hexagonal LuIr intermetallic (P6_3/mmc), -2.4% uniaxial deformation along [0001] by N12 -> DOS within ~0.2 eV of E_F 1.008 states/eV per atom, avg. Fermi velocity v_F 3.842 10⁵ m/s, applied uniaxial stress (σ > 0 for tension) -2.436 GPa
orthorhombic CuLi4NCl2 (Immm) by DFT (r2SCAN) -> enthalpy of formation -1.2 eV per atom
trigonal InAl2P2Bi (P3m1) by hybrid DFT (HSE06) (remark: doubtful: it includes the strain energy of another functional's geometry) -> enthalpy of formation -0.2 eV per atom
tetragonal LaSc2In intermetallic (P4/mmm), cell parameters taken from LaY2In by DFT (r2SCAN) (remark: without LO-TO splitting) -> highest-frequency Γ mode without LO–TO splitting 141 1/cm